Computed values

Q: What does r²SCAN+rVV10 give for the band of the symmetric Si-C stretch of CH3 bonded to Si (one mode per cell) at the reacting site before the step O-H* + O-SiMe2(NMe2)* → (O)2SiMe2* + HNMe2 (earlier: SiMe2(NMe2)2 binds at O-H and loses NMe2 as HNMe2) on amorphous SiO2 with a surface OH density of 4.1 nm⁻² (in-plane cell area of 1.5 nm²) (remark: one small patch, and a learned potential made the glass; less sure, as it couples to atoms that were held)?
A: The fraction of the band's vibrational character from the assigned motion is 40 %.